r²SCAN run on ScIrF6 (space group R-3) finished: electron effective mass in the ab plane = 1.6 m_0, electron effective mass along the c axis = 1.4 m_0
r²SCAN run on barium lead oxide Ba2Pb3O8 (space group C2/m) finished: electron effective mass me* along the b direction = 0.36 m_0, effective mass of electrons at an angle of 6° to the crystallographic c axis = 0.44 m_0, me* at 6° from the (100) plane normal = 0.51 m_0
r²SCAN run on potassium lanthanum niobium chloride K2LaNb6Cl18 (space group R-3) finished: electron effective mass in the ab plane = 30 m_0
r2SCAN+rVV10 run on SrBa2Na3As2P (space group Amm2) finished: electron mass parallel to the a-axis = 0.25 m_0, electron effective mass me* along the b direction = 0.66 m_0, electron effective mass along the c axis = 0.80 m_0
r²SCAN run on AgTeF5 (space group C2/c) finished: electron effective mass along the c axis = 0.17 m_0, electron effective mass m* parallel to the reciprocal axis a* = 35 m_0
r2SCAN+U run on Mn3FeP4O16 (space group Pm) finished: electron effective mass me* along the b direction = 0.85 m_0, electron effective mass along the c axis = 11 m_0, electron mass parallel to the a-axis = 23 m_0
r²SCAN run on Sr2PO4Cl (space group Pbcm) finished: electron mass parallel to the a-axis = 0.47 m_0, electron effective mass me* along the b direction = 0.50 m_0, electron effective mass along the c axis = 0.56 m_0
r²SCAN run on NaAg(CO3)2 (space group R-3) finished: electron effective mass in the ab plane = 6.1 m_0, electron effective mass along the c axis = 15 m_0